compound & space group & system & functional & remark & result \\
\hline
rhombohedral RbLaIn$_2$I$_6$ & R3, No. 146 & - & GGA-PBEsol & - & elastic constant C33 10.57 GPa; elastic constant C44 3.72 GPa; Poisson's ratio (Hill average) 0.410; longitudinal speed of sound in a polycrystal 1.759 km/s; transverse speed of sound in a polycrystal 0.687 km/s; elastic Debye temperature 64.23 K \\
ZrMoS2SeTe & P1 & - & r2SCAN+D3(BJ) & - & mean distance from Zr to its 6 nearest neighbours 2.650 Å \\
orthorhombic TaMo$_2$VSi$_4$ & Pmm2, No. 25 & - & PET-MAD-S 1.6 (machine-learned potential) & doubtful: it relaxed to a cell whose proportions differ from the given one's by over 8% & lowest optical phonon at the zone centre (negative if imaginary) 122.2 cm⁻¹ \\
tetragonal CaTiGa & P4/nmm, No. 129 & - & r²SCAN & - & resistivity from phonons at 300 K (in the basal plane) 31.61 μΩ cm; resistivity from phonons at 300 K (along c) 100.9 μΩ cm; electron-phonon coupling constant λ 0.231; electrons' mean free path at 300 K 6.621 nm \\
orthorhombic CuSn$_4$ & Ccce, No. 68 & - & GGA-PBEsol & - & bulk modulus 61 GPa \\
tetragonal ZrMoN & P4/nmm, No. 129 & - & HSE06 & - & formation energy -1.2 eV/atom \\
Hg2Te2SeS3 & Cm & - & r2SCAN+D4 & doubtful: it includes the strain energy of another functional's geometry & formation energy -0.1 eV/atom \\
rhombohedral Mg$_2$Cd$_2$S$_3$Te & R3m, No. 160 & - & r²SCAN & - & formation energy -1.1 eV/atom \\
orthorhombic MgPb$_2$Sn$_2$S$_5$ & Imm2, No. 44 & - & M06-SX & - & calculated smallest direct gap 0.811 eV \\
orthorhombic VWRhAg & Pmmm, No. 47 & - & HSE06 & - & density of states within about 0.2 eV of the Fermi level 0.464 states/eV per atom; mean Fermi velocity 5.447 10⁵ m/s; shear modulus (Hill average) 103.6 GPa; Young's modulus (Hill average) 272.0 GPa; Poisson's ratio (Hill average) 0.312; longitudinal speed of sound in a polycrystal 5.467 km/s \\
tetragonal SrSnP & P4/nmm, No. 129 & - & MACE-MPA-0 (machine-learned potential) & without LO-TO splitting & highest zone-center phonon frequency 330 cm-1 \\
trigonal CsYS$_2$O$_8$ & P$\bar{3}$m1, No. 164 & - & LDA & - & mean electron effective mass 0.77 m_e \\
Li$_{2}$RbTeF & P4/mmm, no. 123 & - & GGA-PBEsol & - & volume 23 Å³/atom \\
tetragonal YLuO$_2$H$_2$ & P$\bar{4}$m2, No. 115 & - & r²SCAN & - & hole mass (harmonic mean over directions) 1.596 m_e \\
monoclinic AlInSi$_2$O$_7$ & C2, No. 5 & - & AM05 & - & volume 11 Å³/atom \\
orthorhombic VCr$_3$B$_2$ & Fmm2, No. 42 & -0.8% [001] uniaxial strain & r²SCAN & - & volume 9 Å³/atom \\